Pt in Fm-3m, decohesion at a (111) layer of copper atoms substituting for platinum, 1 Cu per 4 primitive in-plane unit cells (planar density 3.72 × 10¹⁴ cm⁻²), electrically neutral cell, fracture plane between layers initially 2.27 Å apart; r²SCAN+rVV10 on r²SCAN geometries (remark: the same calculation in r2SCAN missed its lab check); change in relaxed work of separation per Cu atom (bulk-to-surface segregation energy, negative if embrittling) 0.38 eV; relative change in relaxed work of separation with respect to the pure crystal 5.4 %